First-principles data

HSE06 ΔSCF on r²SCAN+rVV10 geometries gives a surface Si atom (bonded to H and 2 Si; 0.1 Å above the adsorbate-free surface's top heavy atom) beside intact adsorbed NH2 on Si(100)-(2×1), with one H on each dimer atom (coverage 0.85 per nm²) (remark: its lab check passed, but had no case like this; at best metastable, as a reacted form is lower; a bond of the surface opens) a core-level Si 2p3/2 binding energy (from the vacuum level of the adsorbate-free surface, calibrated to one measured line) of 104.18 eV and a core-level Si 2p3/2 binding-energy shift (relative to the substrate's own line) of 0.27 eV.